| Formula | Space group | Case | Functional | Remark | Result |
|---|---|---|---|---|---|
| rhombohedral KNdS2 | No. 166 | cobalt dopant on a neodymium site | r2SCAN+rVV10 with HSE06 band edges | - | unpaired electrons outside 4f shells (charge +4) 4; unpaired electrons outside 4f shells (charge +2) 4; unpaired electrons outside 4f shells (charge +1) 1; unpaired electrons outside 4f shells (charge -1) 3; unpaired electrons outside 4f shells (charge -2) 2 |
| wurtzite ZnO | - | nearest-neighbor S_O–Li_i pair | DFT-HSE06 | - | binding energy (positive if they attract) (S_O(0) + Li_i(+1) → S_O–Li_i(+1)) 0.14 eV |
| Ba2ZnO3 | C2/c | v_O center, site 4e at 0 0.0 0.25, in the growth that favours it most | r2SCAN with HSE06 band edges | further charges may be stable | formation energy with Fermi level in mid gap 0.95 eV |
| L21 TbAg2In(111) surface | - | top layer Tb, then Ag | DFT-r2SCAN | - | work function 2.73 eV |
| MgHgO2 | R-3m | interstitial Hg, in equilibrium with the phases into which the crystal would decompose | r2SCAN with HSE06 band edges | - | formation energy with Fermi level in mid gap 4.60 eV |
| CeGdO2Br2 | P4mm | - | r2SCAN+rVV10 | - | exfoliation energy 20.5 meV/Å²; exfoliation energy 54 meV/atom; layer thickness between outermost nuclei 5.65 Å; layer spacing in the crystal 7.71 Å; shortest contact between layers 3.62 Å |
| SrGa2O4 | P2_1/c | O_i center, in the growth that favours it most | r2SCAN with HSE06 band edges | - | formation energy with Fermi level in mid gap 2.30 eV |
| Na2UTe2O10(20-1) surface | C2/m | top layer O, then Na, from the bulk band edges | DFT-r2SCAN | - | ionization potential 7.59 eV |
| monoclinic HfO2 | P21/c | Al on Hf's site next to S on O's site | PBE0 | a level of Al_Hf–S_O may be missing | binding energy (positive if they attract) (Al_Hf(-1) + S_O(+4) → Al_Hf–S_O(+3)) 4.08 eV; binding energy (positive if they attract) (Al_Hf(-1) + S_O(0) → Al_Hf–S_O(-1)) 1.47 eV |
| ScVO4 | Cmcm | Sc vacancy | r2SCAN with HSE06 band edges | further charges may be stable | transition level above valence band (-2/-3) 1.66 eV; transition level below conduction band (-2/-3) 2.97 eV |
| LaPdAl2 | Cmcm | (010) surface, ending in La over 2 Al | DFT-r2SCAN | - | work function 2.15 eV |
| TbBi2O4Br | P4/mmm | Fe on Tb's site | r2SCAN with HSE06 band edges | - | zero phonon line (electron capture at charge +1) 1.87 eV; relaxation energy (electron capture at charge +1) 1.54 eV; mean phonon energy (electron capture at charge +1) 56 meV; classical barrier to nonradiative capture (electron capture at charge +1) 0.02 eV |
| NiSi3P3(010) surface | P2_1 | top layer Si, then Si and 2 Si | DFT-r2SCAN | - | work function 5.17 eV |
| Sr2InGa2(010) surface | C2/m | top layer Sr2InGa2, then Sr2InGa2 | DFT-r2SCAN | - | tensile surface stress averaged over directions 0.6 N/m |
| Ti4AlBi2 | I4/mcm | (101) surface, ending in Ti over Bi | DFT-r2SCAN | - | work function 3.92 eV |
| Na6CdCl8 | Fm-3m | Na on Cd's site | r2SCAN with HSE06 band edges | further charges may be stable | unpaired electrons (charge 0) 1; unpaired electrons (charge -1) 0.00 |
| α-Al2O3 | - | nearest-neighbor Zn_Al–Cu_i pair | DFT-HSE06 | Zn_Al–Cu_i can rearrange into a lower defect | metastable transition level above valence band (0/-1) 7.65 eV; metastable transition level below conduction band (0/-1) 0.45 eV |
| Gd2BiO2 | I4/mmm | dilute Co solute | DFT-r2SCAN | it replaces Bi | heat of solution at saturation 1.56 eV; change of volume 2.7 Å³ per solute atom; solute moment 1.9 μB |
| Sc4SiSe3 | I4/mmm | (101) surface, ending in half a plane of ScSe over ScSe and ScSi | DFT-r2SCAN | - | surface energy 0.89 J/m2 |
| PbSnIBr3 | Cmcm | - | r2SCAN+rVV10 | - | exfoliation energy 8.5 meV/Å²; exfoliation energy 38 meV/atom; exfoliation energy from a better stacking 11.1 meV/Å² |
| YCuOSe | P4/nmm | v_Cu center, in the growth that favours it most | r2SCAN with HSE06 band edges | - | formation energy with Fermi level at valence band top (charge 0) 0.69 eV; formation energy with Fermi level at valence band top (charge -1) 0.74 eV |
| BaCoN3(001) surface | C2/m | top layer N, then N, from the bulk band edges | DFT-HSE06 | - | electron affinity 2.50 eV |
| orthorhombic ZnTa2O6(131) surface | - | top layer 2 O, then O, from the bulk band edges | DFT-r2SCAN | - | electron affinity 4.38 eV |
| CaHfS3 | Pnma | La_Ca center, in the growth that favours it most | r2SCAN with HSE06 band edges | - | formation energy with Fermi level in mid gap -1.00 eV |
| Na3NdSc2Te6 | C2/m | N on Te's site, site 8j at 0.25 0.18 0.27 | DFT-HSE06 | 4f levels left out | transition level above valence band (0/-1) 0.02 eV; transition level below conduction band (0/-1) 1.49 eV |
| Ba3Te2O9 | P63/mmc | C on O's site, site 6h at 0.86 0.71 0.25 | DD-RSH-CAM | - | transition level above valence band (+4/+2) 3.02 eV; transition level below conduction band (+4/+2) 3.29 eV |
| gittinsite (CaZrSi2O7) | - | v_Si center, in the growth that favours it most | r2SCAN with HSE06 band edges | - | formation energy with Fermi level in mid gap 5.21 eV |
| BaYAgSe3 | Cmcm | Se vacancy, site 8f at 0 0.36 0.05, in the growth that favours it most | r2SCAN+rVV10 with HSE06 band edges | further charges may be stable | formation energy with Fermi level at valence band top (charge +2) 1.01 eV; formation energy with Fermi level at valence band top (charge +1) 1.68 eV; formation energy with Fermi level at valence band top (charge 0) 2.71 eV |
| Na3NbS4(100) surface | Fdd2 | top layer S, then half a plane of S and S and, on the other side, top layer half a plane of S, then S, S, NaS, Na, NaNb, NaNb, Na, NaS, S, S, S, 2 S, S, Na, Nb, Na4S2, Nb, Na, S, 2 S, S, S, S, NaS, Na, NaNb, NaNb, Na, NaS, S, S, S, 2 S and S | DFT-r2SCAN | - | mean surface energy 0.30 J/m²; filled surface states above valence top 0.36 eV; mean tensile surface stress averaged over directions 0.1 N/m |
| B20 OsSi(100) surface | - | top layer Os, then Si | DFT-r2SCAN | - | work function 4.81 eV |
| alpha-quartz SiO2 | P3_221 | nearest-neighbor N_O–Li_i pair | DFT-HSE06 | the host may rearrange around N_O–Li_i(-2); some electrons of N_O–Li_i(-2) may be the host's own; the host may rearrange around Li_i(-1) | binding energy (positive if they attract) (N_O(-1) + Li_i(-1) → N_O–Li_i(-2)) -0.11 eV |
| Mg2HfO4 | C2/m | F on O's site, site 4i at 0.16 0 0.32 | r2SCAN with HSE06 band edges | further charges may be stable | zero phonon line (hole capture at charge 0) 4.85 eV; relaxation energy (hole capture at charge 0) 1.17 eV; mean phonon energy (hole capture at charge 0) 66 meV; lower bound on the Huang Rhys factor (hole capture at charge 0) 17.8; classical barrier to nonradiative capture (hole capture at charge 0) 2.90 eV; emission peak if radiative (hole capture at charge 0) 3.68 eV |